When ordered InAs0.75Sb0.25 in R3m, rhombohedral is calculated with r2SCAN50, the calculated minimum direct energy gap is 1.742 eV. We ran MACE-MPA-0 (machine-learned potential) on KLiO in Cmce, orthorhombic (remark: without LO-TO splitting) and found that its highest Γ-point phonon frequency is 643 1/cm.